DFT results

Compound  Space group  Functional  Superconducting transition temperature from anisotropic Eliashberg theory with the r2SCAN functional [K]
Nb2B2C  P-6m2  anisotropic Eliashberg theory in r2SCAN  9.9
ZnTi4ScB4N  Pmmm, No. 47  anisotropic Eliashberg theory in r2SCAN  0.0
HoS  Fm-3m  anisotropic Eliashberg theory in r2SCAN  4.0
Ti4TaS5  P-6m2  anisotropic Eliashberg theory in r2SCAN  0.0
HfZr2Pd  Cmcm  anisotropic Eliashberg theory in r2SCAN  5.1
NbTi5C6  C2/m, No. 12  anisotropic Eliashberg theory in r2SCAN  0.1
GaCu2Sr  R-3m, No. 166  anisotropic Eliashberg theory in r2SCAN  0.7
Nb2TiC3  C2/m, No. 12  anisotropic Eliashberg theory in r2SCAN  8.2
AuIrBa6  Fdd2, No. 43  anisotropic Eliashberg theory in r2SCAN  0.0
Sn4Ir4Ta3Hf  P-43m, No. 215  anisotropic Eliashberg theory in r2SCAN  0.5
CuNiCaP2  I-4m2, No. 119  anisotropic Eliashberg theory in r2SCAN  0.0
La2CaSi2S2  R-3m, No. 166  anisotropic Eliashberg theory in r2SCAN  1.4
ScTbSe2  R-3m, No. 166  anisotropic Eliashberg theory in r2SCAN  6.2
Na2Pt3P  R-3m  anisotropic Eliashberg theory in r2SCAN  0.9
NiCo3Si4  R3, No. 146  anisotropic Eliashberg theory in r2SCAN  0.0
Tb4As3  I-43d, No. 220  anisotropic Eliashberg theory in r2SCAN  4.9
NdB2C  R-3m  anisotropic Eliashberg theory in r2SCAN  6.6
GaZn3Mg2  P6_3/mmc, No. 194  anisotropic Eliashberg theory in r2SCAN  0.2
Zr7TaN8  Fm-3m  anisotropic Eliashberg theory in r2SCAN  18.3
Nd3Th  R-3m  anisotropic Eliashberg theory in r2SCAN  6.1
SiC2  P4_2/mmc, No. 131  anisotropic Eliashberg theory in r2SCAN  0.0
Y2PaRu2  Fdd2  anisotropic Eliashberg theory in r2SCAN  7.2
Ti4SiN3  R-3m, No. 166  anisotropic Eliashberg theory in r2SCAN  5.0
ScC  Pmmn, No. 59  anisotropic Eliashberg theory in r2SCAN  5.6
BeCu2Sr  R-3m, No. 166  anisotropic Eliashberg theory in r2SCAN  0.7
Sc3Y2Se5  R-3m, No. 166  anisotropic Eliashberg theory in r2SCAN  9.0
ThB12  Fm-3m, No. 225  anisotropic Eliashberg theory in r2SCAN  0.0
Zr2O3  P4_2/nmc, No. 137  anisotropic Eliashberg theory in r2SCAN  1.9
AlCu2Tb  Fm-3m, No. 225  anisotropic Eliashberg theory in r2SCAN  0.9
Mo2TaS6  P6_3/mcm, No. 193  anisotropic Eliashberg theory in r2SCAN  1.1
Zr2Se3  R-3, No. 148  anisotropic Eliashberg theory in r2SCAN  1.2
AuRa  Cmcm, No. 63  anisotropic Eliashberg theory in r2SCAN  0.0